First-principles data

- D022 NbPd3 in I4/mmm, +1.2% biaxial strain in the (001) plane: PET-MAD-S 1.6 (machine-learned potential) energy relative to the unstrained structure 3.545 meV atom⁻¹, average of the two in-plane principal stresses (tension taken as positive) 3.065 GPa
- Cu$_{3}$AsS$_{4}$ in P-43m, no. 215, biaxial ε$_{∥}$ = +2%, (111) plane: PET-MAD-S 1.6 (machine-learned potential) energy relative to the unstrained structure 6.897 meV atom⁻¹, average of the two in-plane principal stresses (tension taken as positive) 2.898 GPa
- CdZnSe$_{2}$ in P3m1, no. 156, biaxial ε$_{∥}$ = -2.4%, (0001) plane: PBEsol energy relative to the unstrained structure 9.657 meV atom⁻¹, average of the two in-plane principal stresses (tension taken as positive) -2.469 GPa
- Ba3SrTaNbO9 in P3m1, +3% biaxial strain in the (0001) plane: MACE-MPA-0 (machine-learned potential) energy relative to the unstrained structure 14.66 meV atom⁻¹, average of the two in-plane principal stresses (tension taken as positive) 4.765 GPa